Simulation summary

[r2SCAN] NdNa₅O₄ in Immm, (121) surface: surface energy = 0.6 J/m²
[r2SCAN] A15 Mo3Os in Pm-3n, (221) surface: surface energy = 3.3 J/m²
[r2SCAN] Zr19N20 in I4/m, (001) surface: surface energy = 1.5 J/m²
[r2SCAN] SrLa7Zr6N14 in R-3, (10-11) surface: surface energy = 1.1 J/m²
[r2SCAN+rVV10] GaTlI₄ in P2₁/c, (102̄) surface: surface energy = 0.2 J/m²
[r2SCAN] IrRu₇O₁₆ in Immm, (110) surface: surface energy = 1.8 J/m²
[r2SCAN+rVV10] Sc₂AuAgO₄ in R3̄m, (101̄4) surface: surface energy = 1.0 J/m²
[r2SCAN] Co₂AcSi₂ in P2₁/c, (013) surface, spin polarization neglected: surface energy = 1.6 J/m²
[PBEsol] GaCo₂Lu₂ in Immm, (013) surface, spin polarization neglected: surface energy = 1.6 J/m²
[r2SCAN] Nd2Zr2O7 in Fd-3m, (331) surface, another cut: surface energy = 1.3 J/m²
[r2SCAN] PtSiSb in Pbca, (112) surface: surface energy = 1.2 J/m²
[r2SCAN+rVV10] AuK₂ in P6₃/mmc, (112̄3) surface: surface energy = 0.1 J/m²